compound; space group; system; functional; remark; result; lab value
InGa2AlSb4; Cm; -; PBE; -; "density 5.039 g/cm³; mean distance to the nearest neighbour 2.714 Å; lattice constant a 16.59 Å; lattice constant b 4.461 Å; lattice constant c 7.719 Å; β of the conventional cell 117.6 °"; -
cubic Mg4ReN4; #215; under biaxial strain of -3% in the (001) plane; PBEsol; -; "density 5.247 g/cm³; mean distance to the nearest neighbour 2.041 Å; shortest distance from Mg to its first shell of neighbours 2.075 Å; longest distance from Mg to its first shell of neighbours 2.459 Å; strain normal to the (001) plane 2.078 %"; -
Ge2As2Te5; P3m1; P3m1 order with 14% unlike pairs; rev-vdW-DF2; -; "density 6.214 g/cm³; mean distance to the nearest neighbour 2.865 Å; lattice constant a 4.152 Å; lattice constant c 33.40 Å"; Ge2As2Te5 (trigonal, P-3m1): density 6.3 g/cm³ (X-ray density)
rhombohedral Al5NP4; #160; -; PBE; -; "density 2.423 g/cm³; mean distance to the nearest neighbour 2.235 Å; lattice constant a 3.749 Å; lattice constant c 46.09 Å; mean distance from the Al site to its first shell of neighbours 2.295 Å"; -
trigonal MoSSe; #164; ordered P-3m1 structure with 25% unlike-atom pairs; PBE+D3(BJ); -; "density 6.205 g/cm³; mean distance to the nearest neighbour 2.444 Å; lattice constant a 3.212 Å; lattice constant c 24.80 Å"; -
rhombohedral PbFe2TiO6; #146; -; PBEsol; -; "density 6.867 g/cm³; mean distance to the nearest neighbour 1.982 Å; lattice constant a 5.256 Å; lattice constant c 14.03 Å; mean distance from the Pb site to its 9 nearest neighbours 2.662 Å"; -
trigonal WNbSe2Te2; #156; -; rev-vdW-DF2; -; "density 8.085 g/cm³; mean distance to the nearest neighbour 2.659 Å; lattice constant a 3.488 Å; lattice constant c 26.90 Å; mean distance from the Nb site to its 6 nearest neighbours 2.656 Å"; -
Sr2RuTiO6; I4/m; -; PBEsol; -; "density 5.889 g/cm³; mean distance to the nearest neighbour 2.087 Å; lattice constant a 5.505 Å; lattice constant c 7.819 Å; mean distance from the Ti site to its 6 nearest neighbours 1.945 Å"; -
In4SbP3; P-43m; +2.4% biaxial strain in the (001) plane; LDA; -; "density 5.104 g/cm³; mean distance to the nearest neighbour 2.592 Å; shortest distance from Sb to its first shell of neighbours 2.737 Å; longest distance from Sb to its first shell of neighbours 2.737 Å; strain normal to the (001) plane -2.769 %"; -
cubic Cs2NaScF6; #225; -; LDA; -; "density 4.696 g/cm³; mean distance to the nearest neighbour 2.242 Å; lattice constant a 8.587 Å; mean distance from the Sc site to its 6 nearest neighbours 2.007 Å"; a = 8.853 Å (cubic, perovskite-related)
rocksalt indium(III) nitride; -; -0.8% uniaxial deformation along [001]; PBE; -; "density 8.222 g/cm³; mean distance to the nearest neighbour 2.335 Å; shortest distance from In to its first shell of neighbours 2.335 Å; longest distance from In to its first shell of neighbours 2.360 Å; mean transverse strain 0.256 %"; unstrained InN (wurtzite, P63mc): density 6810 kg/m³ (300 K)
monoclinic GaSb3Se2Te4; #8; -; PBE+D3(BJ); doubtful: the cells may differ in a second way, such as a distortion that only some of them made, so their differences needn't come from the stated change; "density 6.531 g/cm³; mean distance to the nearest neighbour 2.895 Å; lattice constant a 7.156 Å; lattice constant b 4.126 Å; lattice constant c 19.16 Å; β of the conventional cell 97.34 °"; -